Formula, Space group, System, Theory, Remark, Result
monoclinic Ba15 F24 O4 Sn1, "Cm, no. 8", (010)-oriented surface, DFT (r2SCAN), -, E_surf 0.42 J/m2
LiGe3P3, Pmc21, -, G₀W₀@r2SCAN (with r2SCAN's spin-orbit coupling added), -, theoretical direct QP gap (G₀W₀+SOC) 2.02 eV; theoretical energy difference between the lowest direct and fundamental quasiparticle gaps (G₀W₀ including spin–orbit coupling) 0.35 eV
trigonal Bi1 In1 Te1, "P3̄m1, no. 164", -, vdW-DF-cx, -, atomic volume 35.4 Å³ per atom
Ag2BeSnS4, I-4, -, a search for surface states (r2SCAN), a learned potential puts a cut that couldn't be used 0.17 J/m² lower, theoretical intrusion of empty surface bands into the bulk gap 0.00 eV
double perovskite Ba₂ZnUO₆, -, -, hybrid DFT (HSE06), -, theoretical direct band gap 3.60 eV
orthorhombic Bi2 O6 W1, "Aea2, no. 41", -, DFT (r2SCAN), no self-trapped carrier was found, electron self-trapping energy 0.00 eV
monoclinic Hf1 O5 Te1, "Cc, no. 9", -, DFT (r2SCAN), -, atomic volume 11.9 Å³ per atom
B2 CaCd, "Pm3̄m, no. 221", (321)-oriented surface, DFT (r2SCAN), -, E_surf 0.75 J/m2
rhombohedral Mg1 O3 Zr1, "R3c, no. 161", -, DFT (r2SCAN), -, formation enthalpy -3.39 eV atom⁻¹
tetragonal Ge2 Mn1 O6, "P4₂/mnm, no. 136", -, r2SCAN+U, -, bulk modulus B 251 GPa
orthorhombic In1 Sn3 Y2, "Amm2, no. 38", -, r2SCAN+rVV10, -, density ρ 6.99 g/cm^3; energy above the lowest-energy combination of other phases 25 meV/atom; atomisation energy per atom 4.28 eV atom⁻¹; electronic DOS g(EF) 0.48 per eV per atom
tetragonal Al3 Mo1 Ru4, "P4/mmm, no. 123", (100)-oriented surface, the study of adsorption in HSE06+D4 (starting from r2SCAN's structures), -, adsorption energy ΔE_H calculated with HSE06+D4 -1.00 eV; adsorption energy E_ads of CO calculated using HSE06 with the D4 dispersion correction -2.54 eV; difference in adsorption energies (H minus CO) at the HSE06-D4 level 1.53 eV
monoclinic Au8 Ni1 S16 Sc7, "C2/m, no. 12", -, r2SCANh, -, theoretical band gap 0.37 eV
orthorhombic Pt3 Tb4 Zn1, "Pmm2, no. 25", -, DFT (r2SCAN), -, formation enthalpy -1.15 eV atom⁻¹
hexagonal Ga1 N2 Ti3, "P6₃/mmc, no. 194", -, "r2SCAN, at 300 K with vibrations", -, r2SCAN volume at 300 K including vibrational effects 11.88 Å³ per atom
stannite Cu₂ZnSiTe₄, "I4̄2m, no. 121", -, r2SCAN+rVV10, -, A({001})/A_total from the Wulff construction 9.7 %
Nb₄AlC₃ MAX phase, -, "face: (0 0 1), rich: C", DFT (r2SCAN), -, surface formation energy of the most stable termination of the (001) facet at the upper limit of the carbon chemical potential 2.20 J/m2; work function of the energetically preferred (001) termination in the carbon-rich limit 4.27 eV
cubic Al30 N32 Pb1 Si1, "P4̄3m, no. 215", no spin, DFT (r2SCAN), -, atomic volume 10.7 Å³ per atom
monoclinic Sc4 Se3 Te2, "C2/m, no. 12", (001)-oriented surface, DFT (r2SCAN), -, E_surf 0.33 J/m2
Zr5S2, C2/c, (510) surface, r2SCAN+rVV10, -, E_surf 1.64 J/m2
rhombohedral As1 Cd1 In1 Te1, "R3m, no. 160", "neutral V_Te center, Te-rich", r2SCAN+rVV10, -, ΔEf 2.25 eV
orthorhombic Cs1 Cu1 Se4, "P2₁2₁2₁, no. 19", "neutral V_Cu center, Cu-rich", DFT (r2SCAN), -, ΔEf 1.07 eV
hexagonal Pb2 Pd1 Zr6, "P6̄2m, no. 189", -, DFT (r2SCAN), -, atomic volume 22.6 Å³ per atom
triclinic Cr1 Hf7 O16, "P1, no. 1", -, MS2, -, formation enthalpy -3.34 eV atom⁻¹
orthorhombic H1 Sc1 Sn1, "Cmcm, no. 63", -, DFT (r2SCAN), -, atomic volume 16.3 Å³ per atom
Ag16Ga7B8AsS32, I-4, (101) surface, DFT (r2SCAN), -, E_surf 0.40 J/m2
orthorhombic O20 Sn7 Ti3, "Cmmm, no. 65", -, hybrid DFT (HSE06), -, theoretical direct band gap 3.70 eV; theoretical SOC-corrected band gap 3.71 eV
tetragonal Al4 Mo2 Tb1, "I4/mmm, no. 139", (110)-oriented surface, DFT (r2SCAN), -, E_surf 1.80 J/m2
ZrFe3, P63/mmc, -, DFT (r2SCAN), -, density ρ 7.51 g/cm^3; energy above the lowest-energy combination of other phases 24 meV/atom; atomisation energy per atom 5.05 eV atom⁻¹; electronic DOS g(EF) 0.50 per eV per atom
spinel MgAl₅O₇N, "R3m, no. 160", (011̄5)-oriented surface, DFT (r2SCAN), may be polar, E_surf 2.23 J/m2
orthorhombic ordered Sn₀.₇₅Ge₀.₂₅O₂, "Immm, no. 71", F_O center, "the study of a defect (r2SCAN, against HSE06's band edges)", -, "defect formation energy for a midgap Fermi level, minimized over the allowed atomic chemical potentials -1.03 eV"
alpha-SrCN₂, -, -, r2SCAN+rVV10, -, ε_STH − ε_VBM 1.21 eV; self-trapping energy of the hole polaron 0.39 eV